V10MnCuSi4 [I-42m]
functional: PBEsol
volume: 12 Å³/atom

BaBi<sub>2</sub>Sn (110) surface [Cmcm], d<sub>slab</sub> = 9.0 Å
functional: PBEsol
work function: 2.8 eV

CdMgP<sub>4</sub>Si<sub>2</sub> [I-4], bismuth-for-cadmium substitution (Bi<sub>Cd</sub>), 1/4 substitution
functional: HSE06
calculated gap between filled and empty levels: 0.000 eV

AgMg<sub>3</sub>Rh [Cmcm], neutral carbon at an interstitial site (C<sub>i</sub>), 30-atom supercell, referenced to the pure elements
functional: SCAN+rVV10
remark: doubtful: it includes the strain energy of another functional's geometry
formation energy: 1.5 eV

fluorite-type PtSn<sub>2</sub> [Fm-3m], cobalt-for-platinum substitution (Co<sub>Pt</sub>), 1/8 substitution
functional: PBEsol
remark: doubtful
density of states within about 0.4 eV of the Fermi level: 0.338 states/eV per atom

CuLaSe<sub>2</sub> [P2<sub>1</sub>/c], phosphorus-for-selenium substitution (P<sub>Se</sub>) (3-fold site), 1/16 substitution
functional: PBEsol
remark: doubtful
net spin moment of the cell: 0.248 μB
largest spin moment on one atom: 0.036 μB

AgMg<sub>4</sub>Y<sub>5</sub> [P4/mmm], lanthanum-for-yttrium substitution (La<sub>Y</sub>) (site 3 of 3), 1/20 substitution
functional: HSE06
remark: doubtful: it includes the strain energy of another functional's geometry
substitution energy: 0.1 eV

F<sub>5</sub>Fr<sub>4</sub>Tl [I4]
functional: HSE06
lattice constant a: 9.599 Å
lattice constant c: 6.232 Å

CrIr [P-6m2], rhodium-for-iridium substitution (Rh<sub>Ir</sub>), 1/18 substitution
functional: PET-MAD-S 1.6 (machine-learned potential)
substitution energy: 0.2 eV

MoS<sub>7</sub>SeTi<sub>2</sub>Zr [Cm]
functional: HSE06
net magnetic moment: 0.2 μB/atom

Al<sub>5</sub>Ru<sub>6</sub>Ti (010) surface [Cmmm], d<sub>slab</sub> = 12.7 Å
functional: HSE06
remark: doubtful: it includes the strain energy of another functional's geometry
surface energy: 2.4 J/m2

B<sub>4</sub>Ti<sub>3</sub> [C2/m], chlorine-for-boron substitution (Cl<sub>B</sub>) (9-fold site), 1/20 substitution
functional: PBEsol
substitution energy: 2.9 eV

Co<sub>6</sub>NiPd [P3m1], copper-for-cobalt substitution (Cu<sub>Co</sub>) (site 5 of 6), with 16.7% copper
functional: optB88-vdW
density of states within about 0.4 eV of the Fermi level: 1.013 states/eV per atom
spin polarisation near the Fermi level: -60.58 %
net spin moment of the cell: 9.003 μB
largest spin moment on one atom: 1.745 μB

RhWO5 [Pmma]
functional: LDA
remark: doubtful: it includes the strain energy of another functional's geometry
formation energy: -1.9 eV/atom

AlAu<sub>2</sub>Ba<sub>6</sub> [Fmmm]
functional: PBEsol
density of states within about 0.2 eV of the Fermi level: 0.937 states/eV per atom
shear modulus (Hill average): 9.96 GPa
Young's modulus (Hill average): 25.30 GPa
Poisson's ratio (Hill average): 0.270
longitudinal speed of sound in a polycrystal: 2.344 km/s
transverse speed of sound in a polycrystal: 1.315 km/s

SrPdP [Amm2]
functional: HSE06
density of states within about 0.4 eV of the Fermi level: 0.391 states/eV per atom
shear modulus (Hill average): 35.87 GPa
Young's modulus (Hill average): 93.46 GPa
highest zone-centre vibration of the computed cell: 307.4 cm⁻¹
Poisson's ratio (Hill average): 0.303
longitudinal speed of sound in a polycrystal: 4.736 km/s